## Cs3Au2Br (Immm)
GGA-PBEsol results
harmonic average of the effective mass of holes over crystal directions: 0.833 m₀
modulus of rigidity (Hill average): 4.86 GPa
E_Hill: 12.69 GPa
ν_VRH: 0.304
polycrystalline longitudinal sound velocity: 1.810 km s⁻¹

## Sn2GeS5Se (P3m1, #156)
r²SCAN results
harmonic average of the effective mass of holes over crystal directions: 0.502 m₀

## HgRb2GeSe4 (I-42m, #121)
GGA-PBEsol results
harmonic average of the effective mass of holes over crystal directions: 0.627 m₀
modulus of rigidity (Hill average): 9.92 GPa
E_Hill: 25.83 GPa
elastic modulus C11: 36.59 GPa
elastic modulus C12: 12.40 GPa

## Al6P3As2Sb (P3m1, #156)
HLE17 results
harmonic average of the effective mass of holes over crystal directions: 0.332 m₀

## Al2SnI6 (R3)
rVV10 results
harmonic average of the effective mass of holes over crystal directions: 1.199 m₀
modulus of rigidity (Hill average): 6.42 GPa
E_Hill: 16.63 GPa
elastic modulus C11: 26.77 GPa
elastic modulus C12: 9.15 GPa
elastic modulus C13: 7.23 GPa

## Li4CuNI2 (Immm)
r2SCAN+rVV10 results
remark: doubtful
harmonic average of the effective mass of holes over crystal directions: 1.211 m₀

## PbSi6C7 (R3m)
r²SCAN results
harmonic average of the effective mass of holes over crystal directions: 0.628 m₀

## Rb2Mg2PBi (P4mm, #99)
r²SCAN results
harmonic average of the effective mass of holes over crystal directions: 0.514 m₀

## PSe2S3F (P1)
rVV10 results
harmonic average of the effective mass of holes over crystal directions: 0.628 m₀
modulus of rigidity (Hill average): 5.83 GPa
E_Hill: 15.58 GPa
ν_VRH: 0.336

## MgCdZnSe3 (Cm)
r²SCAN results
harmonic average of the effective mass of holes over crystal directions: 0.392 m₀

## Bi2Sr3S4Te2 (R-3m, #166)
mTASK results
harmonic average of the effective mass of holes over crystal directions: 0.845 m₀

## BaSbO3 (P-1)
LDA results
remark: doubtful
harmonic average of the effective mass of holes over crystal directions: 0.643 m₀